First-principles data

| formula | case | theory | remark | result |
|---|---|---|---|---|
| HfO2, antipolar o-phase (Pbca), Sn on 6.25% of cation sites, 1.56% of O sites vacant and uncompensated | stress-free, Hf30Sn2O63 SQS supercell, one configuration | r2SCAN | not checked against measurements | relative energy with respect to the ferroelectric Pca2_1 phase -9.2 meV per formula unit |
| F at the Σ17 (530)[001] symmetric tilt grain boundary in bcc Mo | one solute atom per 0.87 nm² | r2SCAN | only its sign was checked against measurements | Rice-Wang change in cleavage work per impurity atom (negative when embrittling), impurity left in place on cleavage -3.06 eV; ΔW_sep per unit area, no solute redistribution after cleavage -0.56 J m-2 |
| m-HfO2(010) with TiN(001) top and bottom electrodes and 7.5 additional O atoms per nm² | added F atom (bonded to 1 Ti at 1.98 Å and 1 Hf at 2.02 Å with an angle of 127°; 1.6 Å into the monoclinic HfO2(010) from the electrode's outer plane) at F on O's site (1.6 Å into the monoclinic HfO2(010) from the electrode's outer plane) in a stack | PBEsol ΔSCF on r2SCAN geometries | atoms' shifts narrowly missed their lab check; one small model of the interface; the oxide's binding energies are probably too high | fluorine 1s photoelectron binding energy Eb below the Fermi level, calibrated to one experimental reference line 685.12 eV |
| bare rutile TiO2(110) | ordered monolayer of the phosphonic acid C8H19O3P (R-PO(OH)2 → RPO3H* + H*, R = octyl, H* on a surface anion), coverage 2.61 molecules nm⁻², 1 per surface cell | rev-vdW-DF2 | this kind of calculation missed its lab check; sensitive to the slab's thickness; such changes were mostly too negative | ΔΦ (vacuum level shift, no band bending) -1.19 eV |
| amorphous In-Zn oxide (In:Zn = 1:5) | O atom (bonded to 1 In and 3 Zn at 1.97 to 2.11 Å), defect-free, quenched sample 2 | r2SCAN with semicore states | such values missed their lab check; a learned potential made the glass | ¹⁷O C_Q 1.99 MHz |
| bare Ru(0001) | RuO4 adsorbed on a full inhibitor layer of bis(dimethylamino)dimethylsilane (bound by SiMe2(NMe2)2 → SiC6H17N2* + ½ H2; 1.9 per nm²), less one molecule per cell,, 1.57 nm² cell | transition-state theory on optB88-vdW//r2SCAN+rVV10 | not checked against measurements; with estimated vibrations | Arrhenius parameter Ea of molecular desorption at 250 °C 4.44 eV; log10(k_des/s⁻¹) for molecular desorption at 150 °C -35.2; log10(k_des/s⁻¹) for molecular desorption at 250 °C -25.1; log10(k_des/s⁻¹) for molecular desorption at 350 °C -18.2 |
| amorphous SiBCN with 8 at.% H (Si₂₈B₂₄N₅₄C₈H₁₀ model) | reaction Si-C + NH3 → Si-NH2 + H-C of one molecule with one Si-C bond, one representative site, d(Si–C) = 1.88 Å, attacked Si bound to 3 N + 1 C, leaving C to 1 B + 3 Si, ∠Si–C–X = 77°, 99°, 115° | PBE0-D3(BJ) on r2SCAN+rVV10 geometries | not checked against measurements; the glass is a bond-switching model; other bonds change too; this glass's gap and easiest reactions may be those of defects; counted from a lower form of the glass | E(pre-reaction complex) − E(empty glass) − E(free molecule) -0.92 eV |
| the gas-phase reaction [Al(OSiMe3)3]2 → 2 Al(OSiMe3)3 | - | a collision-limit estimate on PBE0-D3(BJ) | not checked against measurements | upper bound on log10(k∞/s⁻¹) at 200 °C -11.8; upper bound on log10(k∞/s⁻¹) at 300 °C -5.9; upper bound on log10(k∞/s⁻¹) at 400 °C -1.8 |